DFT results

FeMg$_2$O$_6$Ta (R3), Fe-site Ru (Ru$_{\mathrm{Fe}}$), site fraction 1/4; DFT (PBEsol) (remark: not the ground state); cell spin magnetic moment: 16 μB; highest spin magnetic moment among all atomic sites: 3.775 μB